Q: What does r2SCAN+rVV10 give for CuF₂ (Pbca, no. 61) (+1% uniaxial strain along [100], other dimensions held)?
A: The magnetic moment per atom is 0.00 μ_B/atom.